Computed values

Lu<sub>7</sub>InO<sub>12</sub> [Pm, no. 6] was studied in r²SCAN+rVV10 (remark: doubtful), where its directional harmonic mean hole mass ⟨1/m<sub>h</sub>*⟩⁻¹ equals 2.200 mₑ.

Within r²SCAN, Ga3B2P5 [Imm2] is found to have a directional harmonic mean hole mass ⟨1/m<sub>h</sub>*⟩⁻¹ of 0.246 mₑ.

Within GGA-PBEsol, BeCdSSe [Pmc2<sub>1</sub>, no. 26] is found to have a directional harmonic mean hole mass ⟨1/m<sub>h</sub>*⟩⁻¹ of 0.422 mₑ, a G<sub>VRH</sub> of 28.53 GPa, an E<sub>VRH</sub> of 75.23 GPa, a polycrystalline Poisson's ratio ν (Hill average) of 0.318 and a v<sub>L</sub> (polycrystal) of 4.748 km s⁻¹.

Within vdW-DF-cx, Cu<sub>2</sub>ZnBr<sub>4</sub> [I-42m, no. 121] is found to have a directional harmonic mean hole mass ⟨1/m<sub>h</sub>*⟩⁻¹ of 0.999 mₑ, a G<sub>VRH</sub> of 8.51 GPa, an E<sub>VRH</sub> of 22.97 GPa, an elastic modulus C<sub>11</sub> of 33.05 GPa and an elastic modulus C<sub>12</sub> of 21.17 GPa.

Within HSE, NaGaSTe [Cc, no. 9] (remark: doubtful) is found to have a directional harmonic mean hole mass ⟨1/m<sub>h</sub>*⟩⁻¹ of 0.596 mₑ.

Within r²SCAN, Al<sub>6</sub>P<sub>5</sub>As [C222, no. 21] is found to have a directional harmonic mean hole mass ⟨1/m<sub>h</sub>*⟩⁻¹ of 0.347 mₑ.

Within SG4, ScLu<sub>2</sub>AlO<sub>6</sub> [C2/m, no. 12] is found to have a directional harmonic mean hole mass ⟨1/m<sub>h</sub>*⟩⁻¹ of 1.198 mₑ.

Mg<sub>3</sub>Cd<sub>3</sub>S<sub>5</sub>Se [P3m1, no. 156] was studied in TASK, where its directional harmonic mean hole mass ⟨1/m<sub>h</sub>*⟩⁻¹ equals 0.704 mₑ.

Within GGA-PBEsol, Li<sub>4</sub>BaBi<sub>2</sub> [R-3m, no. 166] is found to have a directional harmonic mean hole mass ⟨1/m<sub>h</sub>*⟩⁻¹ of 0.201 mₑ, a G<sub>VRH</sub> of 21.50 GPa, an E<sub>VRH</sub> of 51.36 GPa, an elastic modulus C<sub>11</sub> of 66.10 GPa and an elastic modulus C<sub>12</sub> of 11.53 GPa.

Li<sub>3</sub>PSe<sub>4</sub> [P-43m, no. 215] was studied in DFT-LDA, where its directional harmonic mean hole mass ⟨1/m<sub>h</sub>*⟩⁻¹ equals 1.543 mₑ, its G<sub>VRH</sub> equals 4.00 GPa, its E<sub>VRH</sub> equals 10.57 GPa, its elastic modulus C<sub>11</sub> equals 22.40 GPa and its elastic modulus C<sub>12</sub> equals 3.62 GPa.

Within GGA-PBEsol, Na<sub>4</sub>Ta<sub>3</sub>NbO<sub>12</sub> [Im-3m, no. 229] (remark: doubtful) is found to have a directional harmonic mean hole mass ⟨1/m<sub>h</sub>*⟩⁻¹ of 1.612 mₑ.

Zr<sub>2</sub>N<sub>2</sub>O [I4/mmm, no. 139] was studied in r²SCAN (remark: doubtful), where its directional harmonic mean hole mass ⟨1/m<sub>h</sub>*⟩⁻¹ equals 0.752 mₑ.

Within r²SCAN, Ga<sub>5</sub>P<sub>2</sub>Sb<sub>3</sub> [Imm2, no. 44] is found to have a directional harmonic mean hole mass ⟨1/m<sub>h</sub>*⟩⁻¹ of 0.113 mₑ.

In3Ga2P4As [Imm2] was studied in r²SCAN-L, where its directional harmonic mean hole mass ⟨1/m<sub>h</sub>*⟩⁻¹ equals 0.163 mₑ.

CaCdO<sub>2</sub> [P3<sub>1</sub>21, no. 152] was studied in HSE (remark: doubtful), where its directional harmonic mean hole mass ⟨1/m<sub>h</sub>*⟩⁻¹ equals 4.457 mₑ.

Within BLYP+U, tetragonal Cu2ScLaO2Te2 [P4mm] (remark: doubtful) is found to have a directional harmonic mean hole mass ⟨1/m<sub>h</sub>*⟩⁻¹ of 0.450 mₑ.

Within rMGGAC, CsTl2NbSe4 [I-42m] is found to have a directional harmonic mean hole mass ⟨1/m<sub>h</sub>*⟩⁻¹ of 0.645 mₑ.

Ca<sub>2</sub>CuInS<sub>4</sub> [I-42m, no. 121] was studied in r²SCAN (remark: doubtful), where its directional harmonic mean hole mass ⟨1/m<sub>h</sub>*⟩⁻¹ equals 5.997 mₑ.

Within r²SCAN+rVV10, Al5PAsSb3 [R3m] is found to have a directional harmonic mean hole mass ⟨1/m<sub>h</sub>*⟩⁻¹ of 0.249 mₑ.

Cs<sub>2</sub>KCo<sub>3</sub>Se<sub>6</sub> [C2/m, no. 12] was studied in GGA-PBEsol (remark: doubtful), where its directional harmonic mean hole mass ⟨1/m<sub>h</sub>*⟩⁻¹ equals 1.661 mₑ.

Within GGA-PBEsol, LiThNSe [R-3m, no. 166] is found to have a directional harmonic mean hole mass ⟨1/m<sub>h</sub>*⟩⁻¹ of 1.033 mₑ, a G<sub>VRH</sub> of 46.04 GPa, an E<sub>VRH</sub> of 116.6 GPa, an elastic modulus C<sub>11</sub> of 157.6 GPa and an elastic modulus C<sub>12</sub> of 71.26 GPa.

Within SCAN+rVV10, ZnPb4S2Te3 [R3m] is found to have a directional harmonic mean hole mass ⟨1/m<sub>h</sub>*⟩⁻¹ of 0.818 mₑ.

ScGaAlN<sub>3</sub> [I4mm, no. 107] was studied in GGA-PBEsol, where its directional harmonic mean hole mass ⟨1/m<sub>h</sub>*⟩⁻¹ equals 0.318 mₑ, its G<sub>VRH</sub> equals 156.8 GPa, its E<sub>VRH</sub> equals 381.3 GPa, its elastic modulus C<sub>11</sub> equals 447.6 GPa and its elastic modulus C<sub>12</sub> equals 51.54 GPa.

MgZn<sub>2</sub>SSe<sub>2</sub> [Cm, no. 8] was studied in r²SCAN, where its directional harmonic mean hole mass ⟨1/m<sub>h</sub>*⟩⁻¹ equals 0.436 mₑ.